{"compound": "cubic Li15Cu8Si8", "space_group": "F-43m, no. 216", "method": "r2SCAN, for the best-conducting or the mean polarisation", "energy of the lowest-lying plasmon mode for the most conducting or the mean polarization [eV]": 2.58}
{"compound": "Na8Pd3As", "space_group": "R-3m", "method": "r2SCAN, for the best-conducting or the mean polarisation", "energy of the lowest-lying plasmon mode for the most conducting or the mean polarization [eV]": 7.88}
{"compound": "ThPoTe3", "space_group": "P4/nmm", "system": "wavelength: 1100, thickness: 10", "method": "r2SCAN, for the best-conducting or the mean polarisation", "energy of the lowest-lying plasmon mode for the most conducting or the mean polarization [eV]": 15.99}
{"compound": "cubic CaLuPd2", "space_group": "Fm-3m, no. 225", "method": "r2SCAN, for the best-conducting or the mean polarisation", "energy of the lowest-lying plasmon mode for the most conducting or the mean polarization [eV]": 10.60}
{"compound": "hexagonal HgNb3S6", "space_group": "P-6m2, no. 187", "system": "wavelength: 555, thickness: 200", "method": "r2SCAN, for the best-conducting or the mean polarisation", "remark": "above a zero of ε1 at 1.48 eV that is too damped to count", "energy of the lowest-lying plasmon mode for the most conducting or the mean polarization [eV]": 20.49}
{"compound": "trigonal PdTe5", "space_group": "P-3m1, no. 164", "system": "wavelength: 532, thickness: 10", "method": "PBEsol, for the best-conducting or the mean polarisation", "energy of the lowest-lying plasmon mode for the most conducting or the mean polarization [eV]": 18.02}
{"compound": "TaNbS4", "space_group": "P-6m2", "method": "r2SCAN+rVV10, for the best-conducting or the mean polarisation", "energy of the lowest-lying plasmon mode for the most conducting or the mean polarization [eV]": 0.68}
{"compound": "rhombohedral Mg5HgGa3Al", "space_group": "R3m, no. 160", "system": "wavelength: 800, thickness: 10", "method": "PBE, for the best-conducting or the mean polarisation", "energy of the lowest-lying plasmon mode for the most conducting or the mean polarization [eV]": 12.60}
{"compound": "MgAlGe", "space_group": "P4/nmm", "system": "wavelength: 250, thickness: 10", "method": "PBEsol, for the best-conducting or the mean polarisation", "remark": "above a zero of ε1 at 1.88 eV that is too damped to count", "energy of the lowest-lying plasmon mode for the most conducting or the mean polarization [eV]": 14.47}
{"compound": "Mo3Si2", "space_group": "P4/mbm", "method": "r2SCAN, for the best-conducting or the mean polarisation", "remark": "above a zero of ε1 at 0.91 eV that is too damped to count", "energy of the lowest-lying plasmon mode for the most conducting or the mean polarization [eV]": 22.71}
{"compound": "tetragonal Ca4MgTl5", "space_group": "P4/mmm, no. 123", "method": "r2SCAN, for the best-conducting or the mean polarisation", "energy of the lowest-lying plasmon mode for the most conducting or the mean polarization [eV]": 10.61}
{"compound": "hexagonal lutetium disilicide", "method": "r2SCAN, for the best-conducting or the mean polarisation", "energy of the lowest-lying plasmon mode for the most conducting or the mean polarization [eV]": 16.90}
{"compound": "tetragonal Sr2CaCd2", "space_group": "I4/mmm, no. 139", "system": "wavelength: 633, thickness: 10", "method": "PBEsol, for the best-conducting or the mean polarisation", "energy of the lowest-lying plasmon mode for the most conducting or the mean polarization [eV]": 8.04}
{"compound": "niobium tin carbide MAX phase", "method": "r2SCAN, for the best-conducting or the mean polarisation", "energy of the lowest-lying plasmon mode for the most conducting or the mean polarization [eV]": 18.49}
{"compound": "Cs4PdGa5", "space_group": "I4mm", "method": "r2SCAN, for the best-conducting or the mean polarisation", "energy of the lowest-lying plasmon mode for the most conducting or the mean polarization [eV]": 7.99}
{"compound": "tetragonal LiCaBiTe", "space_group": "P4/nmm, no. 129", "method": "r2SCAN+rVV10, for the best-conducting or the mean polarisation", "energy of the lowest-lying plasmon mode for the most conducting or the mean polarization [eV]": 2.27}
{"compound": "rhombohedral Sr3Hg11Te2", "space_group": "R-3m, no. 166", "system": "wavelength: 633, thickness: 10", "method": "r2SCAN+rVV10, for the best-conducting or the mean polarisation", "energy of the lowest-lying plasmon mode for the most conducting or the mean polarization [eV]": 9.52}
{"compound": "tetragonal NaCu2S2", "space_group": "P42/m, no. 84", "method": "r2SCAN+rVV10, for the best-conducting or the mean polarisation", "energy of the lowest-lying plasmon mode for the most conducting or the mean polarization [eV]": 2.26}
{"compound": "cubic PdPb", "space_group": "Pm-3m, no. 221", "system": "wavelength: 800, thickness: 10", "method": "PBEsol, for the best-conducting or the mean polarisation", "energy of the lowest-lying plasmon mode for the most conducting or the mean polarization [eV]": 10.66}
{"compound": "tetragonal LiSb2", "space_group": "P4/mbm, no. 127", "method": "r2SCAN, for the best-conducting or the mean polarisation", "energy of the lowest-lying plasmon mode for the most conducting or the mean polarization [eV]": 4.54}
{"compound": "rhombohedral Mg2Cu3Zn", "space_group": "R-3m, no. 166", "system": "wavelength: 633, thickness: 10", "method": "PBE, for the best-conducting or the mean polarisation", "energy of the lowest-lying plasmon mode for the most conducting or the mean polarization [eV]": 11.58}
{"compound": "PtPbBi", "space_group": "F-43m", "method": "r2SCAN+rVV10, for the best-conducting or the mean polarisation", "energy of the lowest-lying plasmon mode for the most conducting or the mean polarization [eV]": 12.14}
{"compound": "YNiP", "space_group": "I41md", "method": "r2SCAN, for the best-conducting or the mean polarisation", "energy of the lowest-lying plasmon mode for the most conducting or the mean polarization [eV]": 16.80}
{"compound": "Nb5B8Cl2", "space_group": "Immm", "system": "wavelength: 633, thickness: 10", "method": "r2SCAN+rVV10, for the best-conducting or the mean polarisation", "energy of the lowest-lying plasmon mode for the most conducting or the mean polarization [eV]": 22.86}